Computed values

Within TASK, an O vacancy with 2 N in place of 2 O beside it near the interface of monoclinic HfO2(001) on amorphous SiO2 (0.7 Å into the monoclinic HfO2 from interface 1) (remark: one site in one model; shallow levels aren't counted; involves a charge at which two N have bonded as N2 or its anion; the defect moves or rebonds away from this site; a nearby site is lower; a lower state of another sort isn't counted; includes a wider rearrangement of the stack; a more oxidized form may be more stable) is found to have a lowest-formation-energy charge state at the VBM of monoclinic HfO2 of 6 e and a lowest-energy charge state with E_F at the CBM of monoclinic HfO2 of -2 e.

Within RPBE//rev-vdW-DF2, the reaction SiH3CH3* → CH3* + SiH3* on Si-terminated MnP-type RhSi(011) (axes b < a < c) precovered with 4.4 CH2CHCH2 per nm² (1.58 nm² cell) (remark: the barrier may be too high, as the path starts above the reactants' lowest state; the layer rearranges into a higher form than its reference, and a lower one may exist) is found to have an apparent activation barrier, referenced to the gas-phase reactant of 6.07 eV.

gaseous BMe3(SMe2) (name: (dimethyl sulfide)trimethylboron) was studied in G0W0@ωB97X-D3(BJ)//ωB97X-D3(BJ), where its binding energy of the occupied level numbered 7 from the HOMO, degenerate sets counted once equals 13.7 eV, its binding energy of the occupied level numbered 8 from the HOMO, degenerate sets counted once equals 14.0 eV, its binding energy of the occupied level numbered 9 from the HOMO, degenerate sets counted once equals 14.7 eV, its binding energy of the occupied level numbered 10 from the HOMO, degenerate sets counted once equals 15.1 eV, its binding energy of the occupied level numbered 11 from the HOMO, degenerate sets counted once equals 15.5 eV and its binding energy of the occupied level numbered 12 from the HOMO, degenerate sets counted once equals 16.2 eV.

A Ga atom (bonded to 5 O; to 6 O without the defect; 2.46 Å from the defect) at an O vacancy holding one H (charge +1; as H on metal; the missing O was bonded to 1 In, 1 Ga and 2 Zn; nearest metals Zn at 1.9 Å, Zn at 1.9 Å, In at 2.2 Å, Ga at 2.5 Å and Ga at 3.6 Å) in amorphous InGaZnO_x (In/Ga/Zn molar ratio 1/4/1) was studied in DFT (r2SCAN) (remark: such values missed their lab check; a learned potential made the glass; the sign means little, as η is near 1), where its ⁷¹Ga NMR quadrupolar coupling parameter C_Q equals -17.8 MHz and its EFG tensor asymmetry equals 1.